Within r2SCAN, tetragonal molybdenum palladium silicide MoPd3Si2 (P4/mmm) is found to have an E_f of -0.1 eV atom⁻¹.

Within SevenNet-0 (machine-learned potential), hexagonal zinc scandium aluminum oxide Zn4ScAlO7 (P6_3/mmc) is found to have an E_f of -2.2 eV atom⁻¹.

Within LAK, Cs2SnClBr5 (I4mm) (remark: doubtful: it includes the strain energy of another functional's geometry) is found to have an E_f of -1.7 eV atom⁻¹.

cubic Sc2PdAg intermetallic (Fm-3m) was studied in HSE06, where its E_f equals -0.7 eV atom⁻¹.

orthorhombic Sc7Ge2Te2 (Imm2) was studied in PET-MAD-S 1.6 (machine-learned potential), where its E_f equals -0.9 eV atom⁻¹.

Within PBEsol, TaMn2Ga (P4/mmm) is found to have an E_f of -0.2 eV atom⁻¹.

Within PBEsol, Ta5C6 (Cmmm) is found to have an E_f of -0.2 eV atom⁻¹.

Within LAK, Ca2Pb (Pnma) (remark: doubtful: it includes the strain energy of another functional's geometry) is found to have an E_f of -0.6 eV atom⁻¹. In experiments on it, the formation enthalpy is -215.6 kJ/mol.

trigonal Ce2GeBr2 (P-3m1) was studied in rev-vdW-DF2, where its E_f equals -1.5 eV atom⁻¹.

Within rev-vdW-DF2, trigonal GeSi9C2 (P3m1) is found to have an E_f of 0.6 eV atom⁻¹.

triclinic zinc copper aluminum selenide ZnCu2Al2Se6 (P1) was studied in TM (remark: doubtful: it includes the strain energy of another functional's geometry), where its E_f equals -0.4 eV atom⁻¹.

Within MACE-MPA-0 (machine-learned potential), Ti4Ni3 (P6/mmm) is found to have an E_f of -0.3 eV atom⁻¹.

trigonal Sn7SiC4 (P3m1) was studied in SCAN, where its E_f equals 0.7 eV atom⁻¹.

Pd6CoAl2 (Fmmm) was studied in MACE-MPA-0 (machine-learned potential) (remark: not the ground state), where its E_f equals -0.5 eV atom⁻¹.

trigonal molybdenum platinum nickel silicide Mo3Pt2NiSi3 (P3m1) was studied in PET-OMat-S (machine-learned potential), where its E_f equals 0.0 eV atom⁻¹.

Within vdW-DF-cx, rhombohedral V3Mo2 intermetallic (R-3m) (remark: doubtful: it includes the strain energy of another functional's geometry) is found to have an E_f of -0.1 eV atom⁻¹.

Within r²SCAN+D3(BJ)-ATM+SOC, triclinic C14H4F6N4 (P-1) is found to have an E_f of -0.5 eV atom⁻¹.

Within SevenNet-0 (machine-learned potential), tetragonal HfMgTi2Bi2 intermetallic (I4mm) is found to have an E_f of -0.2 eV atom⁻¹.

MgNi2Ga (Pm-3m) was studied in HSE06 (remark: doubtful: it includes the strain energy of another functional's geometry), where its E_f equals -0.4 eV atom⁻¹.

tetragonal Mg4Ta2Pd3Pt3 intermetallic (P4/mmm) was studied in rev-vdW-DF2, where its E_f equals -0.7 eV atom⁻¹.

Within PET-OMat-S (machine-learned potential), orthorhombic SnPSe (Pnna) (remark: doubtful: it includes the strain energy of another functional's geometry) is found to have an E_f of -0.1 eV atom⁻¹.

SrCu2Se4 (I41/a) was studied in r2SCAN, where its E_f equals -0.7 eV atom⁻¹.

Within PBEsol, monoclinic Ba2ScBiO2Te3 (Cm) is found to have an E_f of -1.8 eV atom⁻¹.

rhombohedral NaCN (R3m) was studied in HSE06, where its E_f equals -0.1 eV atom⁻¹. Measurements on NaCN (Fm-3m) find a formation enthalpy of -89.79 kJ/mol (298 K).

Within r2SCAN, tetragonal strontium rhodium iron silicide Sr2RhFeSi2 (P-4m2) (remark: doubtful: it includes the strain energy of another functional's geometry) is found to have an E_f of -0.5 eV atom⁻¹.

Mg2ZrSiO6 (R3) was studied in AM05, where its E_f equals -2.9 eV atom⁻¹.

Within r2SCAN, tetragonal ScPd5In2 intermetallic (I4/mmm) is found to have an E_f of -0.7 eV atom⁻¹.

rhombohedral tin selenide SnSe2 (R-3m) was studied in r²SCAN+rVV10, where its E_f equals -0.4 eV atom⁻¹. When SnSe2 (P-3m1) is measured, the formation enthalpy is -124.7 kJ/mol, or -0.4308 eV/atom (298 K).

Within SCAN+rVV10, BaSrTaNbO6 (F-43m) is found to have an E_f of -3.2 eV atom⁻¹.

rhombohedral zirconium vanadium chromium nitride Zr2VCr2N5 (R3m) was studied in PBEsol, where its E_f equals -1.2 eV atom⁻¹.

Within r2SCAN, rhombohedral Mn2Fe3Co3 intermetallic (R-3m) (remark: doubtful) is found to have an E_f of 0.1 eV atom⁻¹.

Within TM, monoclinic lead lanthanum aluminum sulfide PbLaAlS4 (P2_1/m) (remark: doubtful: it includes the strain energy of another functional's geometry) is found to have an E_f of -1.4 eV atom⁻¹.